{"formula": "amorphous O-Ga (40 at.% Ga, balance O)", "case": "point defect F_i", "xc": "hybrid DFT (HSE06)", "remark": "this method missed its lab check; a learned potential made the glass", "standard deviation of the site distribution of vertical levels for the 0 to -1 transition, referenced to the valence band top [eV]": 0.29}
{"formula": "amorphous In0.2Si0.29Te0.51", "xc": "r2SCAN+rVV10", "remark": "a learned potential made the glass", "high-frequency dielectric constant": 12.2, "static dielectric constant": 19.2}
{"formula": "amorphous aluminum silicon boron magnesium oxynitride (Si/(Al+Si+B+Mg) = 0.31, B/(Al+Si+B+Mg) = 0.16, Mg/(Al+Si+B+Mg) = 0.15, N/(N+O) = 0.3)", "xc": "r2SCAN+rVV10", "remark": "a learned potential made the glass", "k_min(300 K) in the Cahill-Pohl model [W/(m·K)]": 1.4, "high-T Cahill-Watson-Pohl minimum thermal conductivity [W/(m·K)]": 1.8, "longitudinal wave velocity [km/s]": 7.70, "transverse sound velocity [km/s]": 4.34}
{"formula": "amorphous Ga0.38In0.34Zn0.28Ox", "xc": "r2SCAN+rVV10", "remark": "a learned potential made the glass", "k_min(300 K) in the Cahill-Pohl model [W/(m·K)]": 0.92, "high-T Cahill-Watson-Pohl minimum thermal conductivity [W/(m·K)]": 1.0, "longitudinal wave velocity [km/s]": 4.95, "transverse sound velocity [km/s]": 2.53}